Computed values

Ba<sub>2</sub>Pt<sub>3</sub>Ge<sub>3</sub> in P6<sub>3</sub>/mcm, hexagonal | r²SCAN+rVV10 | V/N: 26.6 A^3/atom